Calculations on a (103)-oriented surface of FeCo$_3$Al$_2$ in P4/mmm with RPBE yield an E$_{vac}$ − E$_F$ of 4.7 eV.